## Sc3RuRh2Ga3 (P-62m, #189)
PET-OMAD-S (machine-learned potential) results
remark: without LO-TO splitting
highest Γ-point phonon frequency: 259 cm-1

## Nb2CrMn (Fm-3m, #225), +1% uniaxial strain along [001]
HISS results
remark: without LO-TO splitting
highest Γ-point phonon frequency: 294 cm-1

## SrCu2Te2 (I4/mmm), +1.2% uniaxial strain along [100]
GGA-PBEsol results
remark: without LO-TO splitting
highest Γ-point phonon frequency: 143 cm-1

## Li2NaTaS4 (P-42m, #111), +3% biaxial strain in the (001) plane
GGA-PBEsol results
remark: without LO-TO splitting
highest Γ-point phonon frequency: 437 cm-1

## CdHf3N4 (Pm-3m)
BEEF-vdW results
remark: without LO-TO splitting
highest Γ-point phonon frequency: 551 cm-1

## K2Na2ZrS3Se (Cm, #8)
GGA-PBEsol results
remark: without LO-TO splitting
highest Γ-point phonon frequency: 379 cm-1

## Mg2ScZn6 (P6/mmm, #191)
SevenNet-l3i5 (machine-learned potential) results
remark: without LO-TO splitting
highest Γ-point phonon frequency: 189 cm-1

## K2NaInBr4 (P2/m, #10)
SevenNet-l3i5 (machine-learned potential) results
remark: without LO-TO splitting
highest Γ-point phonon frequency: 128 cm-1

## LiSrP (P-6m2, #187), +2.4% biaxial strain in the (11-20) plane, other dimensions held
DFT-LDA results
remark: without LO-TO splitting
highest Γ-point phonon frequency: 433 cm-1

## MgCd3S3Te (Pmn21, #31), on the lattice of MgHg3S3Te
MACE-MPA-0 (machine-learned potential) results
remark: without LO-TO splitting
highest Γ-point phonon frequency: 281 cm-1

## ZrTiTe4Br4 (C2, #5)
r2SCAN+D3(BJ) results
remark: without LO-TO splitting
highest Γ-point phonon frequency: 256 cm-1

## Sn2F3Br (Cmcm)
r2SCAN+rVV10 results
remark: without LO-TO splitting
highest Γ-point phonon frequency: 423 cm-1

## LaPtI (P-3m1, #164)
rVV10 results
remark: without LO-TO splitting
highest Γ-point phonon frequency: 161 cm-1

## CuPt-ordered GaAlAs2 (R3m, #160), at 1.5 GPa
r²SCAN results
remark: without LO-TO splitting
highest Γ-point phonon frequency: 372 cm-1

## ScNiCoIn (F-43m, #216), on the lattice of ScIrCoIn
r²SCAN results
remark: without LO-TO splitting
highest Γ-point phonon frequency: 243 cm-1

## B20 RuGe (P213, #198), -1% uniaxial strain along [110]
GGA-PBEsol results
remark: without LO-TO splitting
highest Γ-point phonon frequency: 304 cm-1